Calculated properties

compound, symmetry, case, theory, remark, result
bare tungsten (110) substrate, -, "band of the rock of CH3 bonded to Si and W (mixed with the rock of CH3 bonded to Si; the higher in wavenumber of 2 such; one mode per cell) at the reacting site after the step SiMe3(NMe2) → SiMe3* + NMe2*, 1.1 nm² cell", DFT (PBEsol), not checked against measurements; the product may have lower forms, "infrared intensity (per cell, field normal to the surface) 20 km/mol"
alpha-Al2O3, -, "Zn_Al–Ca_Al, charge -1, spin 1/2, about C1 symmetry", PBEsol on HSE06 geometries, -, net spin on all the Al atoms -0.01 electrons; net spin on all the Ca atoms 0.01 electrons; net spin on all the O atoms 0.95 electrons; net spin on all the Zn atoms 0.04 electrons
"hydroxylated anatase TiO2(001), with 4.7 terminal OH per nm²", -, "C atom (bonded to 2 H, O and C) of intact adsorbed BuOH, coverage 0.78 per nm²", PBEsol ΔSCF on r2SCAN+rVV10 geometries, the real surface's full reconstruction is left out, "core-level C 1s binding energy (from the vacuum level of the adsorbate-free surface, calibrated to one measured line) 292.01 eV"
cubic BN, -, "H_i–v_B, charge +1, spin 3/2, about C3v symmetry, nucleus: N with 1 H at 1.03 Å and 3 B at 1.56 Å, 2.78 Å from the atom with the most spin", HSE06 hybrid DFT, a state with opposed spins is lower; not HSE06's ground state, isotropic ¹⁴N hyperfine coupling a 1.52 MHz; axial ¹⁴N hyperfine coupling b (A∥ = a + 2b) 1.53 MHz; quadrupole coupling eQVzz/h of ¹⁴N 1.72 MHz; field-gradient asymmetry η 0.00; net spin on the atom (in its Voronoi cell) 0.067 electrons; net s spin on the atom (in its PAW sphere) 0.003 electrons
breaking of the silicon–silicon bond in SiH3-SiH3 (a molecular model of silicon) by the HF2⁻ ion in water, -, "6 further explicit waters, etchant at 1 mol/L, an alternative to the lowest path found, associative path", ωB97M-V/SMD//B3LYP-D4, this method missed its lab check, Gibbs energy barrier at 25 °C (largest rise from the reactants or any minimum reached first) 106.7 kJ/mol
HfZrO4, Pc, "N on O's site, on the O site with 2 Hf + 2 Zr neighbours at a mean 2.19 Å, net spin 1 μB at charge +6 and 0 μB at charge +5", r2SCAN meta-GGA, it has rearranged away from the named sites; one charge is never the lowest (negative U); an unsure charge correction; one charge would lose its carrier to a band; a lower structure may be missing; the host itself traps this carrier about as well; this method missed its lab check, transition level above valence band (+6/+5) -0.55 eV; transition level below conduction band (+6/+5) 5.02 eV
"aqueous oxidation of the Si-H bond of SiH-H on an edge of a ten-atom cage cut from silicon and capped with H, as on a (100) face (a cluster model of silicon) by H2SO5", -, "3 further explicit waters, etchant at 1 mol/L, its parts already together, one-step oxidation", LC-ωPBE-D3(BJ)/SMD//B3LYP-D4, "this method missed its lab check; the change with temperature is unreliable; B3LYP-D4 and ωB97M-V disagree, so the saddle may be misplaced", "log10 of the Eyring rate per bond in s⁻¹ (80 °C, 1 mol/L of preassociated etchant) -11.3; log10 of the Eyring rate per bond in s⁻¹ (130 °C, 1 mol/L of preassociated etchant) -9.5"
α-cristobalite SiO2(101) with 4.9 single silanols per nm², -, "band of the Si-O stretch of OH bonded to Si (mixed with the bend of OH bonded to Si; motion of the slab's own bonds; the lower in wavenumber of 2 such; 2 modes per cell) at the reacting site before the step O-MoOCl3* + NH3 → O-MoOCl2(NH2)* + HCl (earlier: MoOCl4 binds at O-H and loses Cl as HCl), 1.6 nm² cell", r2SCAN+rVV10, "such values missed their lab check in r2SCAN+rVV10; less sure, as it couples to atoms that were held", harmonic wavenumber of the band's lowest mode 881 cm-1; harmonic wavenumber of the band's highest mode 900 cm-1; harmonic wavenumber (as seen by a field normal to the surface) 893 cm-1; harmonic wavenumber (as seen by a field parallel to the surface) 888 cm-1
atomic carbon bound to Mo(110) in the presence of 2.3 preadsorbed acac ligands per nm², -, "1.75 nm² cell, acac: acetylacetonate", RPBE//rev-vdW-DF2, the same calculation in rev-vdW-DF2 missed its lab check on clean surfaces; the layer has a lower arrangement that the search missed; the clean surface's cell may differ in width, change in adsorption energy from the clean surface (positive if weaker) -0.10 eV
4H-SiC, P63mc, "vanadium (V, which isn't a vacancy) on Si's site next to interstitial F, 4H polytype, charge +1, spin 1/2, on the quasi-cubic site of Si, about C1 symmetry, nucleus: F with 1 C at 1.44 Å and 1 V at 1.85 Å, part of the defect, 1.85 Å from the atom with the most spin", HSE06 hybrid DFT, -, net spin on the atom (in its Voronoi cell) 0.017 electrons; net p spin on the atom (in its PAW sphere) 0.001 electrons
amorphous In-Zn-O with In:Zn = 1:3, -, "Zn atom (bonded to 4 O; 3.62 Å from the defect) at an O vacancy (charge +2; the missing O was bonded to 1 In and 3 Zn; nearest metals Zn at 2.1 Å, Zn at 2.1 Å, In at 2.5 Å, Zn at 2.8 Å and In at 3.3 Å)", LAK on r2SCAN geometries, such values missed their lab check; a learned potential made the glass, quadrupole coupling C_Q of ⁶⁷Zn 26.6 MHz
amorphous indium gallium zinc oxide with an atomic ratio of In:Ga:Zn = 2:1:1, -, H on metal at an O vacancy holding two H (charge 0), r2SCAN meta-GGA, "such values missed their lab check, which had only other elements; a learned potential made the glass; some sites include a lasting rearrangement of the glass", size of the quadrupole coupling C_Q of ²H (mean over 16 sites) 0.059 MHz; size of the quadrupole coupling C_Q of ²H (lowest of 16 sites) 0.026 MHz; size of the quadrupole coupling C_Q of ²H (highest of 16 sites) 0.089 MHz; scatter (1σ) of the size of the quadrupole coupling C_Q of ²H (over 16 sites) 0.021 MHz; size of the quadrupole coupling C_Q of ²H (mean over the 4 sites where it's bonded to 2 In) 0.060 MHz; size of the quadrupole coupling C_Q of ²H (mean over the 3 sites where it's bonded to 2 In and 1 Zn) 0.042 MHz